Task: estimate the r2SCAN+rVV10//rev-vdW-DF2 result for the formation of Mo(C<sub>6</sub>H<sub>6</sub>)* and C<sub>6</sub>H<sub>6</sub>* from Mo(C<sub>6</sub>H<sub>6</sub>)<sub>2</sub>* on molybdenum (110) precovered with NH at an areal density of 4.6 × 10¹⁴ cm⁻² (slab area 1.75 × 10⁻¹⁴ cm² per cell) (remark: the same calculation in rev-vdW-DF2 missed its lab check on clean surfaces' barriers; the clean surface's value is doubtful; the saddle is mainly another motion than the bond's breaking; it binds differently on the clean surface).
Answer: change in transition-state energy from the clean surface, with both energies relative to the gas 1.79 eV